Computed values

With RPBE//rev-vdW-DF2, we obtain for CHOH adsorbed on Mo(110) already carrying 1.7 C6H6 adsorbates per square nanometre (1.75 nm² cell) (remark: the same calculation in rev-vdW-DF2 missed its lab check on clean surfaces; an adsorbed state may be short-lived; the clean surface's cell may differ in width) a ΔΔE_ads vs. clean surface (positive = weaker binding) of 0.17 eV.
Calculations on CH3CH2OH adsorbed on Ir(111) already carrying 2.9 CH2CHCH2 adsorbates per square nanometre (1.03 nm² cell) with rev-vdW-DF2 (remark: this method missed its lab check on clean surfaces; it binds differently on the clean surface) yield a ΔΔE_ads vs. clean surface (positive = weaker binding) of 0.21 eV.
Calculations on HCOO adsorbed on Rh(211) precovered with 1.7 hfac per nm² (1.78 nm² cell, hfac: hexafluoroacetylacetonate) with optB88-vdW//rev-vdW-DF2 (remark: the same calculation in rev-vdW-DF2 missed its lab check on clean surfaces; the layer has a lower arrangement that the search missed; the search may have missed a lower arrangement of the layer; the clean surface's cell may differ in width) yield a ΔΔE_ads vs. clean surface (positive = weaker binding) of -0.06 eV.
With r2SCAN+rVV10//rev-vdW-DF2, we obtain for COOH adsorbate on Ru(0001) with a preadsorbed chd density of 1.3 nm⁻² (1.59 nm² cell, chd: 1,3-cyclohexadiene) (remark: the same calculation in rev-vdW-DF2 missed its lab check on clean surfaces; the search may have missed a lower arrangement of the layer; the clean surface's cell may differ in width) a ΔΔE_ads vs. clean surface (positive = weaker binding) of -0.02 eV.